Relaxed structures from a DFT study of Zn on Hf's site near the interface of amorphous HfO2 on amorphous InGaZnO4

They can include metastable forms and reference structures, such as a clean host or a free molecule. Learned potentials proposed many of the starting structures, and made any amorphous part.

A periodic cell (Ga20Hf39In20O160Zn21, charge +2), relaxed in HSE06:
260
Lattice="11 0 0 0 11 0 0 0 26.3517" pbc="T T T"
O 5.302 0.087 0.092
O 0.311 1.271 0.304
O 6.089 8.465 0.251
O 4.471 5.758 0.393
In 1.707 9.245 0.37
O 3.512 8.316 0.59
Ga 0.894 4.422 0.714
Zn 5.131 2.067 0.938
In 9.499 2.321 0.917
O 10.383 5.676 0.902
O 0.077 8.041 1.138
O 7.81 9.958 1.467
Zn 6.946 7.493 1.733
In 4.882 9.622 1.729
O 7.202 5.48 1.755
O 1.888 5.579 1.848
In 1.582 1.202 1.991
In 9.734 9.543 2.034
O 0.764 10.258 1.975
Zn 7.361 0.72 2.114
O 3.522 2.147 2.055
O 6.563 2.458 2.168
O 0.904 3.197 2.179
In 3.708 6.618 2.168
Ga 9.021 5.612 2.285
O 8.742 7.534 2.411
Ga 0.687 6.863 2.477
O 3.245 10.547 2.619
O 9.243 3.773 2.668
O 9.267 1.049 2.759
O 5.326 7.827 2.829
Zn 2.888 3.801 2.888
Zn 6.205 4.178 2.933
O 2.046 7.933 3.034
O 5.87 10.905 3.305
O 4.482 4.88 3.418
Ga 1.821 9.707 3.548
Zn 4.2 1.005 3.593
O 10.496 6.057 3.661
In 0.094 4.02 3.922
Zn 8.341 2.523 3.984
O 1.221 0.692 4.111
O 10.188 9.348 4.062
O 2.005 4.104 4.627
O 7.652 6.045 4.589
In 9.058 7.655 4.627
In 10.209 0.381 4.684
In 5.758 7.239 4.797
Ga 6.808 10.437 4.813
O 6.797 3.311 4.947
O 3.665 6.866 4.939
O 7.225 8.708 4.992
O 10.163 2.72 5.226
O 8.174 0.679 5.278
O 3.764 1.752 5.311
O 2.294 9.584 5.342
In 3.643 4.875 5.559
Ga 7.239 4.828 5.898
Zn 5.453 2.159 6.022
In 2.077 0.668 6.102
Ga 3 8.078 6.103
O 5.935 0.104 6.301
O 5.615 5.613 6.313
O 0.042 10.726 6.534
O 9.843 7.529 6.559
O 4.751 8.462 6.746
Zn 0.313 8.788 6.883
Ga 10.609 3.081 6.995
Ga 7.719 0.954 7.123
O 1.778 7.483 7.312
O 8.299 4.872 7.41
O 0.034 4.803 7.45
Ga 4.87 10.145 7.469
O 0.996 1.954 7.591
O 3.271 4.568 7.582
O 6.468 2.257 7.673
Ga 9.693 6.1 7.654
O 3.139 10.738 7.726
O 9.19 2.158 7.796
Zn 5.531 6.953 7.761
Zn 1.719 5.657 8.072
O 8.466 10.573 8.075
In 10.393 0.392 8.456
O 7.183 7.27 8.705
In 7.77 3.451 8.941
O 0.569 9.527 8.879
O 5.758 10.42 9.023
Zn 1.995 2.279 9.179
Ga 4.164 4.546 9.276
O 4.499 6.442 9.301
In 7.542 9.188 9.275
Ga 2.356 10.009 9.265
O 10.216 6.669 9.382
Zn 5.469 1.398 9.454
O 3.906 2.694 9.547
O 6.084 4.477 10.022
O 3.609 8.904 10.004
O 2.373 5.419 10.124
Ga 10.866 8.334 10.12
O 2.11 0.477 10.284
O 7.155 1.943 10.282
O 10.078 0.911 10.411
O 8.951 3.965 10.645
In 6.316 6.592 10.562
Ga 3.14 7.145 10.578
O 9.237 9.026 10.625
Ga 9.584 5.686 10.825
O 1.328 2.766 10.961
O 1.371 7.902 11.098
O 6.448 8.773 11.09
Ga 4.885 9.844 11.098
O 4.994 0.667 11.286
In 8.312 0.676 11.377
Zn 0.619 0.584 11.575
In 3.349 1.844 11.574
Ga 1.681 4.42 11.64
Zn 6.795 3.377 11.699
O 8.141 6.44 11.651
O 10.963 5.191 11.93
O 4.538 6.731 11.911
O 3.462 3.913 12.156
In 9.854 3.241 12.491
In 8.559 8.451 12.563
O 0.239 9.933 12.582
O 4.197 9.409 12.768
O 7.921 2.174 12.903
Ga 4.464 5.194 12.891
Ga 1.017 8.312 12.97
O 8.089 10.519 13.032
O 10.74 1.548 13.207
O 6.192 4.529 13.181
O 2.608 1.004 13.322
O 1.98 6.666 13.438
O 10.358 7.468 13.371
Zn 5.49 8.22 13.419
O 1.126 3.896 13.613
Zn 7.746 5.824 13.759
O 7.205 7.658 13.867
O 9.36 4.604 14.025
Zn 10.219 10.713 13.962
Hf 0.205 5.718 14.141
Zn 3.241 10.306 14.13
Hf 1.388 2.096 14.459
Hf 7.417 0.984 14.628
O 4.246 5.474 14.721
O 1.83 8.831 14.723
O 5.647 2.248 15.068
Hf 2.989 7.101 15.222
O 4.712 8.179 15.277
Hf 5.678 4.225 15.398
O 8.928 10.881 15.427
O 0.623 0.283 15.542
O 6.057 10.821 15.687
O 8.425 2.355 15.751
O 2.85 2.57 15.836
O 7.331 5.222 15.751
O 1.646 5.65 15.828
O 10.209 6.002 15.945
O 0.083 2.754 15.965
O 3.302 10.703 16.064
Hf 9.195 4.26 16.21
Hf 4.498 1.229 16.487
Hf 9.975 1.128 16.618
Hf 5.878 9.006 16.675
Hf 1.32 9.702 16.676
O 7.587 8.097 16.908
O 2.456 7.839 17.084
O 10.839 8.234 17.181
O 5.364 4.234 17.331
Hf 1.738 3.291 17.462
Hf 0.636 6.377 17.458
O 10.882 4.313 17.668
O 5.157 7.366 17.851
O 10.415 10.565 17.877
O 5.831 1.433 18.006
O 8.324 4.584 17.994
Hf 6.786 6.048 18.136
Hf 9.06 8.751 18.14
O 3.453 2.221 18.235
O 9.334 1.953 18.362
O 5.107 9.891 18.427
O 2.172 10.172 18.392
O 2.121 5.058 18.545
O 1.027 1.915 18.665
O 7.962 10.388 18.654
Hf 3.633 8.43 18.889
Hf 5.185 3.175 19.119
O 8.138 7.168 19.194
Hf 9.826 3.769 19.329
O 10.617 6.071 19.363
O 1.74 7.614 19.52
Hf 2.545 0.82 19.646
Hf 6.291 0.245 19.677
Hf 9.623 0.391 19.707
O 5.862 5.224 19.68
O 10.011 8.883 20.049
O 6.817 2.417 20.118
O 4.528 1.241 20.331
Hf 1.409 5.653 20.363
O 8.65 4.768 20.582
O 4.272 7.547 20.579
O 3.004 9.823 20.555
O 0.463 0.082 20.669
O 0.446 3.958 20.728
Hf 0.964 8.998 20.735
O 9.629 2.19 20.826
O 4.122 3.804 20.754
Hf 9.282 6.737 20.907
O 8.089 0.104 21.051
O 5.883 9.863 21.342
O 2.246 1.909 21.372
Hf 4.709 5.685 21.554
Hf 7.519 3.46 21.673
O 0.233 7.103 21.697
Hf 0.355 2.161 21.892
O 7.957 7.938 21.911
O 2.581 5.987 21.953
Hf 4.18 9.129 22.158
Hf 4.084 2.334 22.287
O 6.558 5.16 22.257
Hf 7.541 9.848 22.517
O 1.925 8.837 22.606
O 4.099 0.196 22.787
O 6.087 2.434 22.833
O 9.036 5.736 22.835
O 5.128 7.319 22.953
O 4.122 4.28 23.185
O 8.592 2.918 23.311
O 0.507 0.883 23.512
O 0.337 3.383 23.494
Hf 7.291 6.705 23.484
Hf 1.554 6.945 23.458
O 9.595 9.636 23.451
Zn 0.856 10.068 23.853
O 6.902 0.189 24.072
O 7.046 8.661 24.234
O 3.191 2.058 24.273
Hf 9.677 4.415 24.306
O 4.11 9.209 24.331
Hf 7.15 2.204 24.644
O 0.173 5.93 24.555
O 3.059 6.395 24.651
O 9.517 10.172 24.746
Hf 4.009 0.177 24.759
O 5.941 5.854 24.841
O 0.791 8.389 24.936
Hf 1.175 2.116 25.013
Hf 3.995 4.444 25.152
O 8.541 6.346 25.223
Hf 4.701 7.469 25.276
O 2.196 10.916 25.504
O 5.475 3.002 25.61
O 8.2 3.698 25.653
O 9.25 9.15 25.739
Hf 10.246 7.189 25.806
Hf 7.267 10.045 25.803
O 10.703 3.491 25.901
O 2.259 3.765 25.954
O 8.014 1.1 26.217
Zn 6.975 5.072 26.265

A periodic cell (Ga20Hf40In20O160Zn20), relaxed in r2SCAN:
260
Lattice="11 0 0 0 11 0 0 0 26.3517" pbc="T T T"
O 6.065 8.639 0.126
O 0.567 1.23 0.348
O 4.432 5.779 0.44
In 1.74 9.312 0.378
O 3.981 0.304 0.591
O 3.49 8.304 0.643
Ga 0.863 4.409 0.714
Zn 4.976 2.024 0.964
O 10.381 5.681 0.96
In 9.791 2.242 1.088
O 0.075 8.096 1.192
O 7.949 9.887 1.269
Zn 6.97 7.593 1.552
O 7.165 5.499 1.663
Zn 7.411 0.702 1.841
In 4.812 9.699 1.754
O 1.874 5.52 1.896
In 1.834 1.186 2.069
In 9.813 9.618 2.051
O 0.929 10.28 2.052
O 6.537 2.43 2.225
O 0.762 3.126 2.173
In 3.677 6.679 2.2
Ga 8.945 5.611 2.305
O 3.579 2.294 2.372
O 8.706 7.536 2.41
Ga 0.645 6.837 2.477
O 9.29 0.939 2.749
O 9.163 3.758 2.73
Zn 6.104 4.221 2.756
O 5.376 7.854 2.766
Zn 2.837 3.947 2.957
O 2.014 7.876 3.105
O 3.396 10.422 3.159
O 6.017 10.949 3.202
O 4.515 4.977 3.462
Zn 4.335 1.033 3.75
O 10.454 6.061 3.69
Ga 1.794 9.643 3.694
Zn 8.047 2.463 3.796
In 0.028 4.014 3.946
O 10.242 9.382 4.086
O 1.248 0.708 4.183
O 7.668 6.029 4.549
In 9.072 7.675 4.605
In 10.21 0.474 4.702
O 1.948 4.21 4.67
In 5.767 7.208 4.724
Ga 6.835 10.443 4.764
O 6.746 3.286 5.016
O 3.668 6.867 4.998
O 7.227 8.709 5.021
O 8.155 0.727 5.246
O 10.214 2.696 5.286
O 3.733 1.867 5.41
In 3.674 4.838 5.596
O 2.019 9.429 5.551
Ga 7.261 4.822 5.871
Zn 5.426 2.213 6.097
O 5.91 0.128 6.236
In 2.047 0.719 6.151
Ga 3 8.015 6.22
O 5.643 5.617 6.326
O 9.897 7.575 6.546
O 10.988 10.819 6.568
O 4.751 8.484 6.777
Zn 0.382 8.849 6.802
Ga 10.63 3.108 7.027
Ga 7.738 0.999 7.087
O 8.331 4.904 7.384
Ga 4.887 10.181 7.446
O 0.051 4.823 7.5
O 1.821 7.459 7.497
O 3.283 4.516 7.622
Ga 9.722 6.146 7.64
O 1.01 1.992 7.668
O 6.466 2.252 7.712
Zn 5.577 6.972 7.736
O 3.16 10.787 7.733
O 9.187 2.19 7.81
Zn 1.738 5.625 8.13
O 8.46 10.615 8.068
In 10.393 0.432 8.492
O 7.233 7.26 8.686
In 7.788 3.489 8.928
O 0.593 9.578 8.873
O 5.769 10.438 9.013
Zn 2.034 2.311 9.218
In 7.558 9.196 9.243
Ga 4.201 4.548 9.291
O 4.523 6.46 9.275
Ga 2.383 10.024 9.262
Zn 5.496 1.396 9.447
O 10.241 6.712 9.375
O 3.945 2.686 9.589
O 6.098 4.488 10.023
O 3.64 8.92 10.005
Ga 10.893 8.37 10.1
O 2.422 5.394 10.152
O 2.163 0.482 10.314
O 7.169 1.974 10.277
O 10.086 0.972 10.454
Ga 3.159 7.152 10.546
O 9.006 3.987 10.598
In 6.338 6.6 10.558
O 9.257 9.075 10.611
Ga 9.631 5.704 10.809
O 1.339 2.766 10.995
O 1.395 7.898 11.08
O 6.475 8.767 11.071
Ga 4.915 9.838 11.111
In 8.282 0.636 11.349
O 5.077 0.658 11.317
Zn 0.655 0.606 11.577
In 3.41 1.83 11.602
O 8.178 6.444 11.639
Zn 6.782 3.346 11.705
Ga 1.718 4.42 11.681
O 10.997 5.206 11.926
O 4.553 6.745 11.897
O 3.501 3.899 12.188
In 9.876 3.206 12.427
O 0.267 9.922 12.539
In 8.566 8.445 12.555
O 4.22 9.401 12.782
O 7.933 2.153 12.878
Ga 4.484 5.218 12.89
Ga 1.053 8.301 12.961
O 7.993 10.485 13
O 10.774 1.534 13.209
O 6.207 4.521 13.154
O 2.646 0.985 13.336
O 2.005 6.656 13.434
O 10.379 7.474 13.372
Zn 5.507 8.224 13.464
O 1.166 3.903 13.611
Zn 7.767 5.785 13.738
O 7.21 7.615 13.856
Zn 10.291 10.683 13.946
O 9.38 4.574 13.987
Hf 0.206 5.709 14.139
Zn 3.271 10.289 14.161
Hf 1.426 2.101 14.458
Hf 7.399 0.934 14.586
O 4.266 5.489 14.723
O 1.845 8.828 14.722
O 5.634 2.219 15.033
Hf 2.989 7.101 15.246
O 4.702 8.197 15.301
O 8.95 10.829 15.34
Hf 5.672 4.194 15.388
O 0.668 0.275 15.49
O 8.413 2.317 15.686
O 7.337 5.175 15.706
O 6.067 10.795 15.696
O 2.874 2.583 15.845
O 1.643 5.64 15.82
O 0.08 2.743 15.924
O 10.189 5.977 15.928
O 3.317 10.699 16.074
Hf 9.199 4.216 16.191
Hf 9.981 1.107 16.52
Hf 4.512 1.227 16.503
Hf 5.86 8.995 16.738
Hf 1.322 9.711 16.707
O 7.522 7.974 16.878
O 2.426 7.829 17.112
O 10.827 8.217 17.111
O 5.361 4.208 17.318
Hf 1.766 3.293 17.487
Hf 0.623 6.372 17.456
O 10.902 4.292 17.634
O 10.505 10.567 17.772
O 5.105 7.351 17.869
O 5.856 1.437 17.998
O 8.316 4.548 17.96
Hf 6.762 6.042 18.103
Hf 9.036 8.693 18.077
O 9.344 1.945 18.246
O 3.461 2.208 18.257
O 2.239 10.194 18.395
O 2.135 5.067 18.547
O 5.101 9.876 18.479
O 7.958 10.351 18.464
O 1.03 1.943 18.706
Hf 3.575 8.434 18.958
Hf 5.195 3.163 19.141
O 8.134 7.115 19.15
Hf 9.843 3.741 19.288
O 10.605 6.046 19.308
Hf 9.711 0.385 19.576
O 1.691 7.661 19.61
Hf 6.338 0.229 19.666
Hf 2.546 0.787 19.711
O 5.84 5.225 19.668
O 9.984 8.879 19.898
O 6.82 2.417 20.14
O 4.543 1.2 20.346
Hf 1.415 5.688 20.381
O 8.638 4.705 20.546
O 0.519 0.093 20.587
O 4.32 7.553 20.594
O 9.7 2.152 20.694
O 0.433 3.983 20.743
O 2.982 9.793 20.673
O 8.139 0.124 20.822
O 4.147 3.757 20.789
Hf 9.269 6.625 20.89
Hf 0.795 9.03 20.899
O 6.056 9.865 21.352
O 2.237 1.867 21.473
Hf 4.727 5.671 21.564
Hf 7.544 3.426 21.719
O 0.197 6.947 21.702
O 7.941 7.791 21.814
Hf 0.321 2.209 21.899
O 2.618 5.986 21.954
Hf 4.376 9.17 22.149
Hf 4.128 2.281 22.335
O 6.546 5.098 22.279
Hf 7.995 9.789 22.339
O 10.088 9.51 22.445
O 4.222 0.196 22.813
O 8.996 5.651 22.841
O 1.638 8.871 22.774
O 6.162 2.342 22.904
O 5.182 7.297 22.953
O 8.809 2.8 23.153
O 4.147 4.218 23.224
O 0.485 3.422 23.498
Hf 7.279 6.697 23.503
Hf 1.535 6.896 23.486
O 0.265 0.911 23.553
O 8.13 0.171 23.85
O 7.2 8.746 24.033
Hf 0.171 9.944 24.042
Hf 9.71 4.351 24.237
O 3.205 2.002 24.329
O 4.084 9.142 24.299
Hf 7.298 1.986 24.618
O 0.109 5.918 24.573
O 3.056 6.345 24.654
Hf 3.988 0.092 24.82
O 5.921 5.893 24.88
Hf 1.236 2.082 25
O 0.91 8.211 25.049
O 1.915 10.723 25.132
Hf 4 4.421 25.193
O 8.481 6.575 25.24
O 6.012 0.37 25.266
O 8.089 3.771 25.317
Hf 4.662 7.453 25.316
O 9.676 9.337 25.409
Hf 7.592 10.019 25.567
O 5.508 3.144 25.811
Hf 10.212 7.237 25.849
O 10.67 3.433 25.907
O 2.253 3.74 25.997
O 8.268 1.204 26.343
Zn 6.798 4.826 26.26
